DFT results

crystal, space group, case, theory, remark, result
substitutional chlorine impurity (Cl_O) in an amorphous oxide of In and Zn in the atomic ratio 5:1, -, "at an O site originally bonded to Zn at 1.93 Å, In at 2.10 Å, In at 2.14 Å", r2SCAN, a learned potential made the glass; not checked against measurements; one site in one model; in a larger cell the conduction band may take its electrons; includes a lasting rearrangement of the glass, (+1/−1) defect level below the bottom of the conduction band -1.65 eV
monoclinic HfO2, P21/c, "Ti on Hf's site next to a vacancy of O, charge +2, on the O site with 3 Hf at 2.04 to 2.14 Å", r2SCAN, "such values missed their lab check, which had only other elements; the frozen core may make Hf's shifts 10 to 20% too large", "initial-state Hf 4f core-level binding energy shift relative to the pristine crystal for an atom 2.8 Å from the defect center 0.54 eV; initial-state Hf 4f core-level binding energy shift relative to the pristine crystal for an atom 3.3 Å from the defect center 0.51 eV; initial-state Hf 4f BE shift vs. pristine bulk (one atom at 3.8 Å from the defect center, lower-valued of 2 distinct environments there) 0.34 eV; Hf 4f BE(defective) − BE(pristine), initial state only, single atom, higher-valued of 2 kinds of site at 3.8 Å from the defect centre 0.60 eV; initial-state Hf 4f core-level binding energy shift relative to the pristine crystal for an atom 4.4 Å from the defect center 0.18 eV"
amorphous Ga2O3, -, "O atom (bonded to 3 Ga; 2.85 Å from the defect) at an O vacancy holding one H (charge -1; as H on metal; the missing O was bonded to 3 Ga; nearest metals Ga at 1.8 Å, Ga at 1.9 Å, Ga at 2.4 Å, Ga at 3.3 Å and Ga at 3.6 Å)", r2SCAN, "not checked against measurements; a learned potential made the glass; metals trap two of the electrons, and in HSE06 such forms are almost never as stable as charge +1; without the cell's charged background, about 0.2 eV higher per unit of positive charge; with the core hole its sign may differ", O 1s XPS binding energy shift (initial-state approximation) referenced to the mean of all O sites in the defect-free film -0.16 eV; change in the atom's initial-state O 1s binding energy on introducing the defect 0.24 eV
"SiO2 (amorphous, dried, strained exposed Si, 1.4 free OH/nm²)", -, "SiCl4 adsorbed, 1.45 nm² cell", rev-vdW-DF2//r2SCAN+rVV10, not checked against measurements; one patch of a glass that a learned potential made; the slab has a lower form, "adsorption energy for molecular (undissociated) adsorption, negative if favorable -0.48 eV"
gaseous NiOF, -, name: fluorooxonickel, ωB97M-V//ωB97X-D3(BJ), a ground state's spin is unsure, E(cation//cation) − E(cation//neutral) -0.45 eV
"Mo(110), with half a layer of O in threefold hollows (2×1)", -, "Al atom (bonded to 3 C, and to O of the surface) of intact adsorbed AlMe3, coverage 0.89 per nm²", r2SCAN on r2SCAN+rVV10 geometries, "at best metastable, as a reacted form is lower", "Bader effective charge of aluminum in the ground state 2.33 e; QTAIM charge of Al in the presence of the core hole, including the hole's charge 2.42 e; change in adsorbate Bader electron population from the ground state to the core-hole state (overestimates electron transfer) 0.43"
"Y-doped monoclinic HfO2 (P21/c) with 6.25% of cation sites doped, charge-compensating O vacancies on 1.56% of O sites and uncompensated O vacancies on a further 3.12%", -, "stress-free, one quasi-random Hf30Y2O61 cell", r2SCAN, not checked against measurements; an electronic state is unsure, ΔE vs. Pca2_1 -39.3 meV per formula unit
Cu, Fm-3m, "B-C interstitial pair, 108-site supercell, 2.87 Å apart, sharing 2 host neighbours, B beside 6 Cu, C beside 6 Cu", RPBE on rescaled r2SCAN geometries, not checked against measurements; the lone B has another site of nearly the same energy, binding energy (positive for attraction) -0.191 eV
the reaction Ti(N(CH3)2)2(CH3)Cl* + H* → Ti(N(CH3)2)2Cl* + CH4* on Al-terminated Al3Ti(110), -, -, r2SCAN+rVV10//rev-vdW-DF2, this method puts whole depositions too far uphill, Δ_rE for separately adsorbed species -0.54 eV
substitutional nitrogen impurity (N_O) in an amorphous oxide of In and Ga in the atomic ratio 1:5, -, "at an O site originally bonded to Ga at 1.85 Å, Ga at 1.86 Å, In at 2.18 Å", r2SCAN, "a learned potential made the glass; not checked against measurements, and a related check on crystals missed; one site in one model", "O-vacancy filling reaction energy vs. ½N2 (q_empty = 0, q_filled = -1, E_F at CBM, favorable below zero) 0.26 eV; O-vacancy filling reaction energy vs. ½N2 (q_empty = +2, q_filled = -1, E_F at CBM, favorable below zero) -0.96 eV"
the aqueous cleavage of the Si-N bond of Si(NHSiH3)2(NH2)-NH2 (a cluster model of silicon nitride) by HF, -, "3 further explicit waters, etchant at 1 mol/L, associative path", DLPNO-CCSD(T)/CBS//B3LYP-D4 plus ωB97M-V/SMD solvation, this method missed its lab check; ωB97M-V's Si-N barriers are far below those from measured etch rates, "Gibbs free energy of activation ΔG‡ at 25 °C for the greatest climb from the reactants or any previously reached minimum 20.9 kJ mol⁻¹; log₁₀(k_TST/s⁻¹) per bond (25 °C, [etchant] = 1 M) 9.1"
CO2 adsorbed on Si-terminated ZrSi2(021) (axes c < a < b), -, -, rev-vdW-DF2, this method missed its lab check, adsorption energy ΔE_ads (exothermic negative) -0.79 eV; E_f [H2O(g)/CH4(g)/H2(g) reference] 1.19 eV